First-principles data

* Zn4SeS3 (R3m): r2SCAN average volume per atom 20.3 Å³/atom
* orthorhombic lithium indium sulfide: r2SCAN ε_∞ (r2SCAN) 4.58